{"formula": "GaN", "case": "pair made of a boron-for-gallium substitution and an iron-for-gallium substitution (B_Ga–Fe_Ga), charge -1, spin 2, about C1 symmetry, nucleus: Ga with 4 N at 1.91 to 1.97 Å, 3.19 Å from the atom with the most spin", "xc": "HSE06", "remark": "the isotropic part lacks core polarization", "⁶⁹Ga isotropic hyperfine coupling [MHz]": 8.35, "⁶⁹Ga anisotropic hyperfine parameter b (A∥ = a + 2b) [MHz]": 0.59}
{"formula": "β-Ga2O3", "sg": "C2/m, monoclinic", "case": "pair made of a lithium-for-gallium substitution and hydrogen at an interstitial site (Li_Ga–H_i), charge 0, spin 1/2, on the Ga site with 4 O at a mean 1.84 Å, about C1 symmetry, nucleus: Ga with 4 O at 1.83 to 1.86 Å, 3.28 Å from the atom with the most spin", "xc": "DD-PBE0 on HSE06 geometries", "remark": "the isotropic part lacks core polarization", "⁶⁹Ga isotropic hyperfine coupling [MHz]": -16.2, "⁶⁹Ga anisotropic hyperfine parameter b (A∥ = a + 2b) [MHz]": 0.53}